CH3N(CH3)CH2CHCH2* on Ni/Si-terminated NiSi(111)
functional: detailed balance with unit sticking on rev-vdW-DF2
remark: this method missed its lab check on binding energies
log10 of the desorption rate constant in s⁻¹ (200 °C): -4.3
log10 of the desorption rate constant in s⁻¹ (300 °C): -0.1
log10 of the desorption rate constant in s⁻¹ (400 °C): 2.9

gas-phase reaction SiH3(NEt2) + NH3 → SiH3(NH2) + HNEt2
functional: CCSD(T)//PBE0-D3(BJ)
remark: not checked against measurements; the barrier from the reactants' complex may be much higher
activation enthalpy at 298 K (one step, from separated reactants): 108.7 kJ/mol

loss of one H atom from adsorbed CH3OH to the Pt(111) surface, leaving CH2OH* and H*
functional: r2SCAN+rVV10//rev-vdW-DF2
remark: the same calculation in rev-vdW-DF2 missed its lab check
activation barrier from the adsorbed reactant: 0.63 eV
energy of the transition state relative to the gas-phase reactant: -0.11 eV

β-Si3N4 (P63/m), Ti on Si's site, charge -2, spin 1, about Cs symmetry, nucleus: Si with 4 N at 1.64 to 1.74 Å, 3.17 Å from the atom with the most spin
functional: PBEsol on HSE06 geometries
remark: the isotropic part lacks core polarization
isotropic ²⁹Si hyperfine coupling a: -10.9 MHz
axial ²⁹Si hyperfine coupling b (A∥ = a + 2b): -0.74 MHz

bare C54-TiSi2(001), Si atom (in Cl2HSi; bonded to H and 2 Cl, and to Si of the surface) of reacted SiHCl3 (split into Cl2HSi (on Si and Ti) and Cl (on Ti)), coverage 0.64 per nm²
functional: r2SCAN ΔSCF on r2SCAN+rVV10 geometries
remark: not checked against measurements; the thin slab distorts; the surface is metastable, as it has a lower form; other products may be lower
core-level Si 2p3/2 binding-energy shift (relative to Si bonded to H and 3 Cl in gaseous SiHCl3, after adding the adsorbate-free surface's work function): -4.09 eV
initial-state part of the Si 2p3/2 shift (relative to Si bonded to H and 3 Cl in gaseous SiHCl3, after adding the adsorbate-free surface's work function): -1.16 eV
final-state (screening) part of the Si 2p3/2 shift (relative to Si bonded to H and 3 Cl in gaseous SiHCl3, after adding the adsorbate-free surface's work function): -2.93 eV

SiC (F-43m, cubic), interstitial lithium at an extrinsic stacking fault (ESF) on the (111) plane, charge +1
functional: PBEsol on r2SCAN geometries
remark: not checked against measurements
segregation energy (on the lowest site in or beside the fault, negative if bound, from the side of the polar fault on which the guest's energy is lower): 0.124 eV

amorphous In-Ga-O with In:Ga = 3:1, O atom (neighbours Ga at 1.82 Å (which has 4 O), In at 2.06 Å (5 O), In at 2.22 Å (6 O)), defect-free, quenched sample 4, 1 eV broadening, energy scale calibrated to ZnO's measured peak
functional: r2SCAN with a full core hole
remark: such values missed their lab check; a learned potential made the glass
onset of the O K-edge absorption (where the cross-section reaches 0.25 Mb): 531.90 eV
centroid of the O K-edge absorption (over 528 to 548 eV): 538.61 eV
peak energy of the O K-edge absorption (1st of 5 peaks): 533.9 eV
peak energy of the O K-edge absorption (2nd of 5 peaks): 536.3 eV
peak energy of the O K-edge absorption (3rd of 5 peaks): 538.4 eV
peak energy of the O K-edge absorption (4th of 5 peaks): 541.8 eV

Ti–O bond cleavage in TiF3-OTi(OH)3 (a cluster model of TiO2) by HF in aqueous solution, 3 further explicit waters, etchant at 1 mol/L, a path on which the metal first binds the new group
functional: ωB97M-V/SMD//B3LYP-D4
remark: this method missed its lab check; the change with temperature is unreliable; rough, as its top isn't a saddle; the metal has fewer neighbors than in many solids, so may react far more easily than its film; the metal may hold too few waters; ωB97M-V's barriers on metals are below measured ones; forms with a further bridge, which can be much lower, were left out
Gibbs energy barrier at 80 °C (largest rise from the reactants or any minimum reached first): 48.0 kJ/mol
log10 of the Eyring rate per bond in s⁻¹ (80 °C, 1 mol/L of etchant): 5.8

polar orthorhombic (Pca21) ZrO2 with La on 6.25% of the cation sites, compensating vacancies on 1.56% of the O sites and uncompensated vacancies on 1.56% of the O sites, stress-free, one quasi-random Zr30La2O62 cell
functional: HSE06
remark: not checked against measurements
Hill bulk modulus: 188 GPa
Hill shear modulus: 95 GPa

gas-phase dissociation Ru(acac)2(CO)2⁺ → Ru(acac)(CO)2 + acac⁺ (rearranged), acac: acetylacetonato
functional: ωB97M-V//ωB97X-D3(BJ)
remark: not checked against measurements
dissociation energy at 0 K: 4.09 eV

sinoite (Si2N2O), N monovacancy paired with a substitutional B impurity at the Si site, charge 0, atom: N with 1 B at 1.46 Å and 2 Si at 1.74 Å, 1.5 Å from the defect
functional: r2SCAN
Bader charge of N (ground state): -2.26 e
change in the Bader charge of N (from the perfect crystal): 0.05 e

w-AlN, substitutional C impurity at the N site, net spin 0 μB at charge +5 and 1 μB at charge +4, in a metastable form at charge +4
functional: r2SCAN
remark: it has rearranged away from the named sites; an unsure charge correction; one charge would lose its carrier to a band; this method missed its lab check
transition level above valence band (+5/+4): -0.21 eV
transition level below conduction band (+5/+4): 5.11 eV

clean, 2×1-reconstructed (001) face of silicon, band of the bend of SiH bonded to three Si (2 modes per cell) at the reacting site after the step H2O(g) → OH* + H* (at the two atoms of one dimer (bare Si and bare Si)), 2.4 nm² cell
functional: rev-vdW-DF2
remark: not checked against measurements; the product may have lower forms
infrared intensity (per cell, field normal to the surface): 0.8 km/mol

B-Ta2O5 (C2/c), Cd on Ta's site
functional: DD-RSH-CAM
zero phonon line (electron capture at charge -2): 3.17 eV
relaxation energy (electron capture at charge -2): 1.91 eV
mean phonon energy (electron capture at charge -2): 55 meV
lower bound on the Huang Rhys factor (electron capture at charge -2): 34.8
classical barrier to nonradiative capture (electron capture at charge -2): 0.21 eV
emission peak if radiative (electron capture at charge -2): 1.26 eV

surface-fluorinated α-Al2O3(0001), 10.2 F nm⁻², reaction AlBr* + F* + HBr(g) → AlBr2* + HF(g) at a top Al atom (originally bonded to 3 F and 3 O), in a rebuilt form of the surface, 1.37 nm² cell
functional: RPBE//r2SCAN+rVV10
remark: not checked against measurements; the starting site has a lower form; the surface has many rebuilt forms, and lower ones may exist
reaction energy of the ligand's uptake: 0.46 eV

Si–Ge bond cleavage in SiF3-GeH3 (a cluster model of SiGe) by OH⁻ in aqueous solution, 3 further explicit waters, etchant at 1 mol/L, associative path
functional: ωB97M-V/SMD//B3LYP-D4
remark: this method missed its lab check
Gibbs energy of the product complex relative to the separated reactants (25 °C): -167.5 kJ/mol